DFT results

Compound & Space group & Functional & Result \\
\hline
LaTiO3Br & C2/m & r²SCAN & atomic volume 17.6 Å³ per atom \\
Hf2PdGa & P4/mmm & r²SCAN & formation energy -0.52 eV/atom \\
La8MgZn2 & C2/m & r²SCAN & absorption cross section per unit volume of a small sphere in water from 400 to 700 nm 16 μm²/μm³; absorption cross section per unit volume of a small sphere in water from 700 to 1350 nm 3.6 μm²/μm³ \\
CaNiP2O7 & P-1 & r²SCAN+U & average on-site plus induced spin moment μ_s per Ni 2 Bohr magnetons \\